Simulation summary

Formula, Symmetry, Case, Functional, Closest separation of the La atom pair [Å]
orthorhombic Ag4 Ca5 Ga2 La1, Cmmm, near configuration, r²SCAN, 3.657
orthorhombic C27 La2 Nb25, Immm, near configuration, r²SCAN, 3.018